DFT results

- the reaction Ru(cymene)(tmm)* → Ru(cyclo[C(CH(CH3)2)CHCHC(CH2)CHCH])(tmm)* + H* on Ru(0001) precovered with 7.5 NH per nm², 1.59 nm² cell, cymene: p-cymene, tmm: trimethylenemethane: harmonic transition-state theory on RPBE//rev-vdW-DF2 (remark: the layer has a lower arrangement that the search missed; any barrier to entering the layer is left out; may be too fast, as any rise to the separated fragments isn't counted) log10 γ (reaction probability per gas-phase collision with the surface, no blocking by the layer, 300 °C) -31.3
- reaction Mo((CH3)3CN)2Cl2* → Mo((CH3)3CN)2Cl* + Cl* on Mo(110) precovered with 9.1 NH per nm², simulation cell of 1.75 nm² in the surface plane: harmonic transition-state theory on RPBE//rev-vdW-DF2 (remark: the layer has a lower arrangement that the search missed; the barrier may be far too high, as the path may not begin at the reactant's lowest pose; no saddle was found on the path; may be too fast, as any rise to the separated fragments isn't counted) log10 γ (reaction probability per gas-phase collision with the surface, no blocking by the layer, 300 °C) -15.3
- Rh(hfac)(CO)₂* → Rh(hfac)(CO)* + CO* step on a rhodium(111) surface precovered with 23.5 boron atoms per nm², 1.57 nm² cell, hfac: hexafluoroacetylacetonate: harmonic transition-state theory on RPBE//rev-vdW-DF2 (remark: the layer has a lower arrangement that the search missed; the barrier may be too high, as the path starts above the reactants' lowest state; the surface itself rearranges; the search may have missed a lower arrangement of the layer; may be too fast, as any rise to the separated fragments isn't counted) log₁₀ of the surface reaction probability per collision from the gas phase at 300 °C -4.8
- IrH(CO)₄* → Ir(CO)₄* + H* on Ir(111) precovered with 5.8 CO/nm², simulation cell of 1.03 nm² in the surface plane: harmonic transition-state theory on rev-vdW-DF2 (remark: this method missed its lab check on clean surfaces' barriers; the layer rearranges into a higher form than its reference, and a lower one may exist; only an estimate, as no saddle converged; may be too fast, as any rise to the separated fragments isn't counted) log10 γ (reaction probability per gas-phase collision with the surface, no blocking by the layer, 300 °C) 0.0